Calculations on an In atom (bonded to 5 O; to 6 O without the defect; 2.52 Å from the defect) at an O vacancy (charge 0; the missing O was bonded to 4 In; nearest metals In at 2.0 Å, In at 2.1 Å, In at 2.5 Å, In at 2.5 Å and Ga at 3.5 Å) in amorphous InGaZnO4 of low density (5.53 g/cm³) with LAK on r2SCAN geometries (remark: such values missed their lab check, which had only other elements; a learned potential made the glass) yield a quadrupole coupling constant C_Q of ¹¹⁵In of 237 MHz.